DFT results

Compound  Case  Theory  Remark  Result
unsupported (101) nanosheet comprising 8 cationic layers of orthorhombic Pbcn-Hf0.5Zr0.5O2  indexed on a 4.9 × 5.7 × 5.2 Å cell, Hf and Zr in alternate planes, bare  HSE06 on r2SCAN+rVV10 geometries  not checked against measurements; it may have no barrier to the lower form; only metastable; the k-mesh can miss a band edge  electron affinity χ of the lower-E_vac face, referenced to the bulk conduction band minimum 1.72 eV
free-standing 6-cation-layer (01-11) slab of hexagonal P-3m1 La2O3  indexed on a 3.9 × 3.9 × 6.1 Å cell, 2×1 cell, with 8 H2O taken up on each face per 55 Å² cell  one-shot HSE06 on r2SCAN+rVV10 orbitals and geometries  not checked against measurements; some molecules are loosely bound and turn easily; sensitive to the arrangement of H; the k-mesh can miss a band edge  electron affinity measured from the bulk EC to the mean of the two surface vacuum levels 0.39 eV
polar o-phase (Pca21) HfO2 (011) film with 8 layers of metal ions and vacuum on both sides  polar axis c, with 3 × (O replaced by 2 F) on each face per 37 Å² cell  r2SCAN+rVV10  not checked against measurements; the k-mesh can miss a band edge  electron affinity χ of the positively poled surface 4.18 eV